Simulation summary

NbN (Fm-3m), (001)[110] shear loading, all other σ_ij = 0 / r2SCAN (remark: in r2SCAN the structure is unstable, or nearly so, even before it's strained) / d(Nb–N) of the most stretched bond at shear strain γ = 0% 2.206 Å / d(Nb–N) of the most stretched bond at shear strain γ = 1.4% 2.206 Å / d(Nb–N) of the most stretched bond at shear strain γ = 3.5% 2.207 Å / d(Nb–N) of the most stretched bond at shear strain γ = 7% 2.212 Å / d(Nb–N) of the most stretched bond at shear strain γ = 10.5% 2.221 Å / d(Nb–N) of the most stretched bond at shear strain γ = 14% 2.232 Å